Calculated properties

[r²SCAN] amorphous InGaZnO4 of low density (4.75 g/cm³), O atom (bonded to 2 In and 1 Zn; 2.74 Å from the defect) at an O vacancy holding one H (charge +1; as H on metal; the missing O was bonded to 2 In and 1 Zn; nearest metals In at 1.7 Å, In at 2.4 Å, Ga at 3.1 Å, Zn at 3.3 Å and In at 3.6 Å) (remark: such values missed their lab check; a learned potential made the glass): quadrupole coupling C_Q of ¹⁷O = 5.13 MHz, field-gradient asymmetry η = 0.35